DFT results

The reaction N-H* + SnCl4 → N-SnCl3* + HCl on amorphous Si₂N₂O slab bearing NH₂ (1.7 nm⁻²), OH (3.4 nm⁻²) and NH (3.4 nm⁻²) (slab cell with a surface area of 1.18 nm²) was studied in ωB97M-V//r²SCAN+rVV10 (remark: not checked against measurements; its edge-sharing tetrahedra may be unusually reactive; one patch of a glass that a learned potential made; the slab has a lower form), where its reaction energy from the separated reactants to the separated products equals 0.00 eV.
gaseous TiF2 (name: titanium difluoride) was studied in CCSD(T)//ωB97X-D3(BJ), where its IE_v equals 8.08 eV.